cubic LaH2(111) on triclinic In4Sn3O12(001) / r2SCAN+rVV10 / shortest distance across: 1.91 Å / interface dipole: -2.10 eV
fcc Cu(100) on hexagonal GaN(10-10), coincidence cell 2 / r2SCAN+rVV10 / shortest distance across: 1.96 Å / interface dipole: -0.115 eV
face-centered cubic Au(100) on orthorhombic CaSc2O4(001) / r2SCAN+rVV10 / shortest distance across: 2.15 Å / interface dipole: 1.10 eV
hexagonal MoC(10-11) on rhombohedral CaGa2As2(10-14) / r2SCAN+rVV10 / shortest distance across: 2.52 Å / interface dipole: 0.485 eV
3C-Ag(110) on zircon-type CaCrO4(100) / r2SCAN+rVV10 / shortest distance across: 2.27 Å / interface dipole: -1.02 eV
hexagonal MnAs(10-10) on trigonal Sm2O2S(01-11) / r2SCAN+rVV10 / shortest distance across: 2.04 Å / interface dipole: 1.15 eV
hexagonal Co(10-11) on tetragonal Cu2CdSiTe4(110) / r2SCAN+rVV10 / shortest distance across: 2.44 Å / interface dipole: 0.399 eV
face-centered cubic Al(110) on cotunnite-type BaH2(100) / r2SCAN+rVV10 / shortest distance across: 1.73 Å / interface dipole: 1.31 eV